tetragonal BaSr4Ca in P4/mmm by DFT (r2SCAN) => a-axis lattice constant 4.863 angstrom, lattice constant c 13.98 angstrom, theoretical density 2.651 g/cm³, mean distance to the closest neighbouring atom 4.122 angstrom, minimum atomic pair distance r_min 4.051 angstrom
Ti5Co3Al2 in P4/mmm, (101) surface, 11.3 Å film by DFT (PBEsol) (remark: doubtful: two programs disagree under PBEsol) => DOS near EF (about ±0.2 eV) 0.993 states/eV per atom
monoclinic Sb4STe5 in Pm, As_Te center (site 2 of 5), 1 in 20 by MACE-MPA-0+D3(BJ) (machine-learned potential) => ΔE_sub 0.69 eV
(100)-oriented orthorhombic PbBrI surface in Pnma, 8.7 Å film by HSEsol (remark: doubtful: it includes the strain energy of another functional's geometry) => surface energy 0.10 J/m^2
BaAs3 in C2/m by DFT (PBEsol) => Voigt–Reuss–Hill shear modulus 20.95 GPa, Hill-averaged Young's modulus 53.56 GPa, VRH Poisson's ratio 0.278, vL (polycrystal) 3.504 km/s, isotropic aggregate VS 1.942 km/s, elastic Debye temperature θD 214.5 K
(11-20)-oriented rhombohedral Nb2AuC surface in R3m, 7.8 Å film by DFT (r2SCAN) => mean distance to the closest neighbouring atom 2.290 angstrom, film thickness t from the outermost nuclear positions 6.180 angstrom, minimum atomic pair distance r_min 2.050 angstrom
orthorhombic SiO2 in Pmma, Va_O^× center (site 1 of 4), 36-atom cell by hybrid DFT (HSE06) => average outward movement of the atoms coordinating the defect site -0.255 angstrom, maximum displacement of a host atom from its unrelaxed position 0.257 angstrom
(100)-oriented monoclinic Hf2Ni2Zn3 surface in C2/m, 8.2 Å film by TASK => calculated VBM–CBM gap 0.00 eV